Calculated properties

With r2SCAN+rVV10, we obtain for KClF (space group I4/mmm) a net magnetic moment μ of 0.00 μB per atom.
With r2SCAN+rVV10, we obtain for La2TeI2 (space group R-3m) a net magnetic moment μ of 0.00 μB per atom.
Calculations on Bi6MoO12 (space group R-3) with r²SCAN yield a net magnetic moment μ of 0.00 μB per atom.
Calculations on YThPt2Ge4 (space group Immm) with r²SCAN yield a net magnetic moment μ of 0.00 μB per atom.
Calculations on SrCd3O4 (space group Cmmm) with r²SCAN yield a net magnetic moment μ of 0.00 μB per atom.
With r2SCAN+rVV10, we obtain for Sr2PbSe3 (space group Immm) a net magnetic moment μ of 0.00 μB per atom.
With r²SCAN, we obtain for Ge9N8Se2S4 (space group Pma2) a net magnetic moment μ of 0.00 μB per atom.
With r²SCAN, we obtain for CsRbCoH5 (space group Ama2) a net magnetic moment μ of 0.00 μB per atom.